DFT results

Formula; Symmetry; System; Method; Remark; Surface formation energy [J/m2]
CuMgPd2(110) slab; Fm-3m, No. 225; d_slab = 10.7 Å; DFT (PBEsol); -; 1.5
In2Se(0001) slab; P6_3/mmc, No. 194; d_slab = 22.5 Å; HSEsol+SOC; doubtful: it includes the strain energy of another functional's geometry; 0.3
Pt4Ru5(001) slab; I4/mmm, No. 139; d_slab = 3.8 Å; DFT-LDA; doubtful: it includes the strain energy of another functional's geometry; 3.2
MgZn2-type CaCd2(10-10) slab; -; d_slab = 10.3 Å; r2SCAN+SOC; -; 0.7
Mg2Zn3S4Te; R3m; (11-20) surface, 3.9 Å film; DFT (PBEsol); -; 0.3
AuCa2Pd(010) slab; P2_1/m, No. 11; d_slab = 6.7 Å; r2SCAN meta-GGA; -; 0.9
P2ScZr(110) slab; P4/mmm, No. 123; d_slab = 10.5 Å; HSE06 hybrid DFT; doubtful: it includes the strain energy of another functional's geometry; 0.8
CoIr3(100) slab; I4/mmm, No. 139; d_slab = 7.5 Å; r2SCAN meta-GGA; -; 3.0
Fe5AlSi4; P4/mmm; (101) surface, 5.4 Å film; r2SCAN meta-GGA; -; 2.6
CuLaY2(110) slab; P4/mmm, No. 123; d_slab = 7.4 Å; MACE-MPA-0 (machine-learned potential); -; 0.8
CdHgZn2Te4; Cm; (010) surface, 6.6 Å film; PET-OMat-S (machine-learned potential); -; 0.2
CaF2-type Al2Pt(311) slab; -; d_slab = 3.6 Å; r2SCAN+SOC; doubtful: it includes the strain energy of another functional's geometry; 1.9
In2PBi; I-42d; (110) surface, 4.5 Å film; HISS+SOC; doubtful: it includes the strain energy of another functional's geometry; 0.4
Se5Te(100) slab; C2, No. 5; d_slab = 10.5 Å; r2SCAN meta-GGA; doubtful: it includes the strain energy of another functional's geometry; 0.2
Na4GaI5; C2/m; (100) surface, 19.7 Å film; PET-MAD-S 1.6 (machine-learned potential); -; 0.3
CrIr2Pd(11-20) slab; R-3m, No. 166; d_slab = 13.4 Å; HSE06 hybrid DFT; doubtful: it includes the strain energy of another functional's geometry; 2.5